Calculations on amorphous Al55Ta45 oxide with r²SCAN (remark: a learned potential made the glass) yield a ΔEf of -3.042 eV atom⁻¹.

Calculations on non-crystalline As₄₁S₅₉ with r2SCAN+D3 (remark: a learned potential made the glass) yield a ΔEf of -0.0655 eV atom⁻¹.

With r²SCAN, we obtain for non-crystalline (SrO)₀.₆₁₈(SiO₂)₀.₂₅₈(Al₂O₃)₀.₁₂₄ (remark: a learned potential made the glass) a ΔEf of -3.168 eV atom⁻¹.

Calculations on non-crystalline Si₀.₆₁Ta₀.₃₄Al₀.₀₅O₁.₂₈₁N₀.₅₇₆ with r²SCAN (remark: a learned potential made the glass) yield a ΔEf of -2.256 eV atom⁻¹.

With r²SCAN, we obtain for non-crystalline Al₀.₅₁Si₀.₄₉O₁.₁₆₃N₀.₃₈₈ (remark: a learned potential made the glass) a ΔEf of -2.481 eV atom⁻¹.

Calculations on amorphous Al70Y17Si13 oxide with r²SCAN (remark: a learned potential made the glass) yield a ΔEf of -3.211 eV atom⁻¹.

With r2SCAN+D3, we obtain for non-crystalline Ge₁₂As₂₂Te₆₆ (remark: a learned potential made the glass) a ΔEf of 0.0880 eV atom⁻¹.

With r²SCAN, we obtain for non-crystalline Si₀.₆₉Ta₀.₃₁O₁.₇₃₂N₀.₂₈₂ (remark: a learned potential made the glass) a ΔEf of -2.593 eV atom⁻¹.

With r2SCAN+D3, we obtain for non-crystalline Ge₂₃Te₆₉.₃Se₇.₇ (remark: a learned potential made the glass) a ΔEf of 0.0503 eV atom⁻¹.

With r²SCAN, we obtain for non-crystalline (SiO₂)₀.₆₉₅(La₂O₃)₀.₂₂(TiO₂)₀.₀₈₅ (remark: a learned potential made the glass) a ΔEf of -3.237 eV atom⁻¹.

Calculations on amorphous As24Sb14Se62 with r2SCAN+D3 (remark: a learned potential made the glass) yield a ΔEf of -0.0657 eV atom⁻¹.

With r2SCAN+D3, we obtain for amorphous As24Sb12Si10Te42.7Se11.3 (remark: a learned potential made the glass) a ΔEf of -0.00238 eV atom⁻¹.